DFT results

| Formula | Symmetry | System | Method | Remark | Result | experiment |
|---|---|---|---|---|---|---|
| NdCr4P2 | P42/mnm | - | PBE | - | unit cell dimension a 7.440 Å; c 3.713 Å | - |
| alpha-quartz SiO₂ | P3₂21 | +2% uniaxial strain along [0001], other dimensions held | PBEsol | - | lowest optical phonon frequency at Γ (imaginary shown as negative) 113.1 cm^-1; average high-frequency dielectric constant 2.456 | unstrained SiO2 (α-quartz, P3121): electronic permittivity = 2.4 |
| PtNiCo3 | P3m1 | - | SevenNet-0 (machine-learned potential) | - | Hill shear modulus 29.28 GPa; Hill-averaged Young's modulus 83.33 GPa; elastic modulus C11 224.5 GPa; elastic modulus C12 174.8 GPa; elastic modulus C13 118.2 GPa; elastic modulus C33 360.0 GPa | - |
| CdZnO₂ | P3m1 | -2.4% biaxial strain in the (0001) plane | PET-OMAD-S (machine-learned potential) | without LO-TO splitting | highest-frequency Γ mode without LO–TO splitting 554 cm^-1 | - |
| cubic perovskite PbSnO₃ | - | - | PET-MAD-S 1.6 (machine-learned potential) | without LO-TO splitting | highest-frequency Γ mode without LO–TO splitting 678 cm^-1 | - |
| TaNbO₅ | P2₁/m | +0.8% biaxial strain in the (001) plane | PBE | - | V/N 14.3 A^3/atom | - |
| TiO₂ | P4₂/nmc | on the lattice of ZrO2 | GW (G0W0@PBE) | - | theoretical smallest valence-to-conduction band gap at the same k-point 3.148 eV | unstrained TiO2 (anatase, I41/amd): smallest direct gap = 3.5 eV |
| YC₆ | P6₃/mmc | - | MACE-MPA-0 (machine-learned potential) | - | elastic modulus C44 40.93 GPa | - |
| CoAuCu₂Sn₄ | P3m1 | -3% uniaxial strain along [11-20] | PBE | - | unit cell dimension a 4.148 Å; c 10.71 Å; volumetric mass density 9.142 g/cm3; avg. NN distance r_NN 2.629 Å; shortest Co–neighbor distance in the first coordination shell 2.538 Å; distance from cobalt to the furthest atom in its first coordination sphere 2.719 Å | - |
| MgGeZn2O4 | Cm | - | MACE-MPA-0 (machine-learned potential) | without LO-TO splitting | highest-frequency Γ mode without LO–TO splitting 561 cm^-1 | - |
| Cs₄PF | Pmn2₁ | - | LDA | - | density of states N(E) averaged over approximately E_F ± 0.4 eV 0.354 states/eV per atom | - |
| Ni₈Ge₃Si₅ | Pm | -2.25% biaxial strain in the (001) plane | PBEsol | - | density of states N(E) averaged over approximately E_F ± 0.4 eV 0.304 states/eV per atom; average in-plane stress (tensile positive) -6.904 GPa | - |
| RuTiO₄ | Cmmm | on the lattice of ZrTiO4 | PBEsol | - | density of states N(E) averaged over approximately E_F ± 0.2 eV 0.670 states/eV per atom; spin polarization ratio near the Fermi energy -13.48 %; maximum local spin moment 0.297 Bohr magnetons | - |
| BeZr₂Co₅C₂ | P4/mbm | - | PBE | - | ΔH_f -0.19 eV per atom | - |
| Ga₂TeSe | - | sheet, +2% uniaxial strain in its plane, at right angles to a shortest lattice vector | SevenNet-l3i5+D3(BJ) (machine-learned potential) | without LO-TO splitting | highest-frequency Γ mode without LO–TO splitting 261 cm^-1 | - |
| GaAlN₂ | P3m1 | - | HSE06@PBE | - | theoretical bandgap energy 4.07 eV | - |